First-principles data

Crystal, Space group, Case, Functional, Remark, Result
the aqueous cleavage of the Si-N bond of Si(NH2)F2-NHSiH3 (a cluster model of silicon nitride) by two HF, -, "3 further explicit waters, etchant at 1 mol/L, its parts already together, associative path", ωB97M-V/C-PCM//B3LYP-D4, this method missed its lab check, "G_rel of the reactant complex (RC) at 25 °C, with the infinitely separated reactants set to zero 36.4 kJ mol⁻¹; Gibbs free energy change at 25 °C from the separated reactants to transition state 1 (Si-F bond-forming step) 38.7 kJ mol⁻¹; relative Gibbs energy of intermediate 1 (adduct, 25 °C, separated reactants = 0) -33.3 kJ mol⁻¹; ΔG(separated reactants → TS2) for Si–F bond formation with transfer of H at 25 °C -15.5 kJ mol⁻¹; Gibbs free energy of the second intermediate (adduct) relative to the separated reactants at 25 °C -33.9 kJ mol⁻¹; Gibbs energy ΔG at 25 °C of the third intermediate (an adduct) referenced to infinitely separated reactants -112.7 kJ mol⁻¹"
"bare, unpassivated (10-10) AlN", -, "surface N atom (bonded to 3 Al, and to C of the adsorbate; 0.1 Å above the adsorbate-free surface's top heavy atom) beside intact adsorbed CF2, adsorption density 1.08 nm⁻²", r2SCAN on r2SCAN+rVV10 geometries, "at best metastable, as a reacted form is lower", "ground-state Bader charge of N -1.95 e; Bader charge on core-ionised N, counting the hole's positive charge -1.55 e"
elementary step SiH3Cl* → SiH3* + Cl* on the Cl-precovered (9.2 per nm²) Si-terminated TaSi2(10-12) surface, -, lateral cell area: 1.53 nm², r2SCAN+rVV10//rev-vdW-DF2, "the same calculation in rev-vdW-DF2 missed its lab check on clean surfaces' barriers; the layer has a lower arrangement that the search missed; the barrier may be too high, as the path starts above the reactants' lowest state; the surface itself rearranges; counts from the reactant's rearranged layer; the top may be too high, as its layer is in a higher form than the reactant's; may include a further rebuilding of the surface; the layer is metastable; it binds differently on the clean surface", "ΔΔE_TS (covered − clean, each vs. gas phase) 3.49 eV"
non-crystalline In–Ga–Zn oxide with [In]:[Ga]:[Zn] = 1:4:1, -, "In atom (bonded to 6 O at 2.07 to 2.48 Å), pristine, quenched model 4", HSE06 on r2SCAN geometries, "such values missed their lab check, which had only other elements; a learned potential made the glass", ¹¹⁵In quadrupolar coupling constant C_Q 192 MHz
amorphous Ga-Zn-O with Ga:Zn = 1:1, -, "O atom (bonded to 1 Ga and 2 Zn; to 1 Ga and 3 Zn without the defect; 1.78 Å from the defect) at interstitial H (charge -1; as a hydroxyl; nearest metals Zn at 2.4 Å, Ga at 2.5 Å, Ga at 2.6 Å, Zn at 2.6 Å and Ga at 2.9 Å)", DFT (r2SCAN), such values missed their lab check; a learned potential made the glass; metals trap two of the electrons, ¹⁷O QCC (C_Q) -2.71 MHz; electric field gradient asymmetry parameter 0.54
amorphous Ga-Zn-O with Ga:Zn = 1:2, -, "O atom (bonded to 2 Ga and 1 Zn; 3.24 Å from the defect) at an O vacancy holding two H (charge 0; as two H on metals; the missing O was bonded to 1 Ga and 3 Zn; nearest metals Ga at 1.8 Å, Zn at 2.1 Å, Zn at 2.2 Å, Zn at 3.1 Å and Zn at 3.2 Å)", DFT (r2SCAN), such values missed their lab check; a learned potential made the glass; includes a lasting rearrangement of the glass, ¹⁷O QCC (C_Q) 5.74 MHz; electric field gradient asymmetry parameter 0.46
the product complex of the gas-phase protolysis Rh(CH3O)2F4 + CH3OH → Rh(CH3O)3F3 + HF, -, quartet, r2SCAN-D4//ωB97X-D3(BJ), not checked against measurements, "H(298 K) − ΣH(free reactants, 298 K) -78.9 kJ mol⁻¹"
gas-phase formation of V(OOH)Cl3 and HCl from VCl4 and H2O2 by protonolysis, -, -, r2SCAN-D4//ωB97X-D3(BJ), the same calculation in ωB97M-V missed its lab check on activation energies, activation enthalpy at 298 K relative to the separated reactants on the doublet surface -2.7 kJ mol⁻¹
"zinc-blende ZnS(110), with one H2S for each top Zn, a third of them split into SH and H", -, "adsorbed product of the step S-H* + AlMe3 → S-AlMe2* + CH4, coverage 0.82 per nm²", r2SCAN on r2SCAN+rVV10 geometries, "the surface is metastable, as it has a lower form; the product may have lower forms", "vacuum level (VL) shift due to the adsorbate, referenced to the adsorbate-free surface 0.13 eV"
RuAl, Pm-3m, "vacancy-mediated Sc diffusion, starting from Sc_Ru + V_Ru, lowest-energy pair with Sc moved to the Al site", optB86b-vdW on r2SCAN geometries, not checked against measurements; an upper bound; activation energies built on it missed their lab check, "migration energy for three-dimensional diffusion 2.12 eV; highest transition-state energy among the impurity hops, referenced to the ground-state impurity–vacancy complex 1.62 eV"
hexacoordinate site on the (01-12) face of GaF3, -, "reaction Ga* + 3 F* + 3 HCOOH(g) → Ga vacancy + Ga(HCOO)3(g) + 3 HF(g) at a top Ga atom (originally bonded to 6 F), A = 2.01 nm² per surface cell", HSE06-D3(BJ)//r2SCAN+rVV10, r2SCAN+rVV10 missed its lab check on which materials etch, overall energy of reaction per atom etched 3.52 eV
TiAlN2, I41/amd, "Pd on N's site, an ordered alloy", PBEsol on r2SCAN geometries, not checked against measurements, solution energy of Pd relative to bulk Pd and N2 8.09 eV